Computed values

hexagonal Y5Ir3 (space group P63/mcm), Lu incorporated on the Y sublattice (Lu(Y)) (14-fold site), 1 in 20 by HSE06 => N(E) within ~0.4 eV of E_F 0.577 states/eV per atom
tetragonal ZrCuGe (space group P4/nmm), Ag incorporated on the Cu sublattice (Ag(Cu)), 1 in 8 by r2SCAN+rVV10 => N(E) within ~0.4 eV of E_F 0.370 states/eV per atom
BaLa2Zn3 (space group P4/mmm), neutral Zn-on-La antisite, 24-atom cell by r2SCAN+SOC => N(E) within ~0.4 eV of E_F 0.844 states/eV per atom
Ta4V2C3 (space group P3m1), neutral O interstitial, 36-atom cell by PBEsol => N(E) within ~0.4 eV of E_F 0.450 states/eV per atom
hexagonal Sc2TeS (space group P63/mmc), (11-20) face, 9.5 Å film by r2SCAN+SOC => N(E) within ~0.4 eV of E_F 0.560 states/eV per atom
monoclinic AgRh3Ni4Pt (space group Cm) by r2SCAN+rVV10 => N(E) within ~0.4 eV of E_F 1.015 states/eV per atom, spin polarisation near the Fermi level -49.19 %, largest atomic spin magnetic moment 1.017 μ_B
triclinic TaIrRhCo (space group P-1) by PBEsol => N(E) within ~0.4 eV of E_F 0.702 states/eV per atom, VRH shear modulus G 177.7 GPa, Hill-averaged Young's modulus 446.3 GPa, VRH Poisson's ratio 0.256, polycrystalline longitudinal sound velocity 5.753 km s⁻¹, polycrystalline shear wave velocity 3.295 km s⁻¹
orthorhombic Zr2Nb2BiSb (space group Cmcm) by PBEsol => N(E) within ~0.4 eV of E_F 0.558 states/eV per atom, VRH shear modulus G 33.79 GPa, Hill-averaged Young's modulus 93.22 GPa, largest normal-mode wavenumber at the simulation cell's Brillouin-zone center 246.8 1/cm, alloy formation enthalpy from the I4/mmm parent compounds ZrNbSb and ZrNbBi 6.157 meV/atom, VRH Poisson's ratio 0.380
PdPt3Ge2 (space group Pmc21), neutral Pt vacancy (site 1 of 3), 24-atom cell by HSEsol => N(E) within ~0.4 eV of E_F 0.159 states/eV per atom
orthorhombic CaLa3Te4 (space group Cmmm), neutral interstitial Ca (Ca(i)), 32-atom cell by r2SCAN+SOC => N(E) within ~0.4 eV of E_F 0.578 states/eV per atom
monoclinic SrPt3P (space group Pm) by v2-sregTM => N(E) within ~0.4 eV of E_F 0.498 states/eV per atom
monoclinic W2CoRuCu3Ni (space group C2/m) by r2SCAN+rVV10 => N(E) within ~0.4 eV of E_F 0.800 states/eV per atom, spin polarisation near the Fermi level 9.93 %, largest atomic spin magnetic moment 1.711 μ_B
trigonal TaSi2 (space group P3212), Sb incorporated on the Ta sublattice (Sb(Ta)), 1 in 9 by HSE06 => N(E) within ~0.4 eV of E_F 0.246 states/eV per atom
Zr3Pd2Zn (space group P4mm), In substituting for Pd (13-fold site), 1 in 8 by TM => N(E) within ~0.4 eV of E_F 0.753 states/eV per atom
hexagonal InP (space group P63/mmc) by optB88-vdW => N(E) within ~0.4 eV of E_F 0.379 states/eV per atom
Sc4ZnN3 (space group P63/mmc) by HSEsol => N(E) within ~0.4 eV of E_F 0.277 states/eV per atom
tetragonal Sc2S (space group P4/nmm), neutral Sc-site vacancy (V(Sc)) (5-fold site), 24-atom cell by PBEsol => N(E) within ~0.4 eV of E_F 0.831 states/eV per atom
tetragonal ScZnGa5 (space group P4/mmm), neutral interstitial B atom (B(i)), 28-atom cell by r2SCAN+SOC => N(E) within ~0.4 eV of E_F 0.334 states/eV per atom
cubic LaPtCu4 (space group F-43m), neutral Pt-site vacancy (V(Pt)), 24-atom cell by optB88-vdW => N(E) within ~0.4 eV of E_F 0.469 states/eV per atom
alpha-Sn, substitutional Cu dopant (Cu(Sn)), 1 in 32 by PBEsol => N(E) within ~0.4 eV of E_F 0.290 states/eV per atom
monoclinic HfZrTaSe6 (space group Cm) by r2SCAN+rVV10 => N(E) within ~0.4 eV of E_F 0.338 states/eV per atom
tetragonal ScTiO (space group P4/nmm), W incorporated on the Ti sublattice (W(Ti)), 1 in 8 by HSE12+SOC => N(E) within ~0.4 eV of E_F 0.356 states/eV per atom
Cr2GaC MAX phase by r²SCAN => N(E) within ~0.4 eV of E_F 0.795 states/eV per atom
tetragonal La2Ir4AlSn3 (space group P-4m2), Cd incorporated on the Al sublattice (Cd(Al)), 1 in 4 by BEEF-vdW => N(E) within ~0.4 eV of E_F 0.621 states/eV per atom